DFT results

When Al2La2SrGe4 [P-1] (P-1 order) is calculated with optPBE-vdW (remark: doubtful: it includes the strain energy of another functional's geometry), the formation energy is -0.61 eV per atom.

When Y4GeBiSe2 [Imma] (at 1 GPa) is calculated with DFT (PBEsol), the density of states within about 0.4 eV of the Fermi energy is 0.287 states/eV per atom.

When Co2Y4Mg3 [P2/m] (+1.5% uniaxial strain along [100]) is calculated with HSE06 hybrid DFT, the density of states within about 0.2 eV of the Fermi energy is 0.558 states/eV per atom.

We ran HISS on V3TaTi2C4 [P-3m1] (at 8 GPa) (remark: doubtful: the cell isn't fully relaxed) and found that its computed band gap is 0.00 eV.

When RuZr3 [Pm-3n] is calculated with DFT (PBEsol), the density of states within about 0.2 eV of the Fermi energy is 1.450 states/eV per atom.

We ran r2SCAN meta-GGA on Li3Ag2Cu [Amm2] (-2% biaxial strain in the (001) plane) and found that its lattice parameter along the a axis is 4.366 Å, its b-axis lattice constant is 2.765 Å, its lattice constant c is 14.82 Å, its calculated density is 5.572 g cm⁻³, its average nearest-neighbor distance is 2.686 Å and its minimum first-shell coordination distance d_min of Ag is 2.664 Å.

When C2H4Sb4 [Cc] is calculated with rVV10 (remark: doubtful), the hole effective mass m_h* harmonically averaged over directions is 1.537 mₑ.

When CuSrTeO6 [P-31m] is calculated with BEEF-vdW, the volume is 14.9 Å³/atom.

We ran HSE06 hybrid DFT on AlAgSe2 [P-4m2] (-1.5% biaxial strain in the (001) plane) and found that its computed minimum direct band gap is 1.891 eV, its median optical transition energy is 6.695 eV, its ΔE vs. the undeformed cell is 2.369 meV atom⁻¹ and its average in-plane normal stress (+ tensile, − compressive) is -1.062 GPa. As measured, unstrained AlAgSe2 (chalcopyrite, I-42d) has a band gap of 2.55 eV.

We ran PBEsol+DMFT on PtMoSe3Te [Cm] (at 1.5 GPa) and found that its largest long-lived d-shell local moment in the paramagnetic state is 0.331 μ_B, its maximum equal-time d-shell moment is 1.831 μ_B and its effective mass enhancement is 1.151.

We ran HISS on C16H24B2P2 [P-1] (at 1 GPa) and found that its electron effective mass m* is 2.07 mₑ.

When CuLi7 [Pmmm] is calculated with HSE06 hybrid DFT, the computed band gap is 0.00 eV.

We ran DFT (PBEsol) on Ba2Cu4Sn3Bi [P-4m2] (on the lattice of Ba2Pd4Sn3Bi) and found that its density of states within about 0.2 eV of the Fermi energy is 0.475 states/eV per atom.

We ran r2SCAN meta-GGA on BiInLiCs [R3m] and found that its formation energy is -0.44 eV per atom.

When TaPb2BiO6 [I4/m] is calculated with mTASK, the electron effective mass m* is 0.46 mₑ.

We ran r2SCAN+D3(BJ) on C12H12S4 [C2/m] (at 4.5 GPa) and found that its hole effective mass m_h* harmonically averaged over directions is 3.019 mₑ.

We ran r2SCAN meta-GGA on AgInTe2 [I-42d] and found that its lattice parameter along the a axis is 6.515 Å, its lattice constant c is 12.84 Å, its calculated density is 5.826 g cm⁻³ and its average nearest-neighbor distance is 2.800 Å. In the lab, it shows a = 6.42, c = 12.59 Å (chalcopyrite, 298 K) and a density of 6.12 g/cm³ (chalcopyrite, X-ray).

When Bi2Sr3Se4Te2 [R-3m] is calculated with r2SCAN+D4, the hole effective mass m_h* harmonically averaged over directions is 0.803 mₑ.

We ran r2SCAN meta-GGA on AlAgMgSe3 [Cm] (-3% uniaxial strain along [010], other dimensions held) and found that its electron effective mass m* is 0.19 mₑ.

When SnSr2O4 [Fddd] is calculated with r2SCAN meta-GGA, the median optical transition energy is 9.081 eV.

When Ag2LaSrSi2 [Pmma] is calculated with r2SCAN meta-GGA, the density of states within about 0.4 eV of the Fermi energy is 0.474 states/eV per atom.

We ran DFT (PBEsol) on SnPb3S4 [C2/c] (-1.5% uniaxial strain along [001]) and found that its volume is 25.0 Å³/atom.

When Pd2Ni [I4/mmm] (spins alternating (101) planes) is calculated with HSE03 (remark: doubtful: the cells may be in different spin or electronic states, so their differences needn't come from the stated change), the density of states within about 0.4 eV of the Fermi energy is 0.455 states/eV per atom and the maximum atom-resolved spin moment is 1.464 μ_B.

We ran SOGGA on AlHgZr2 [P4/mmm] and found that its bulk modulus B is 116 GPa.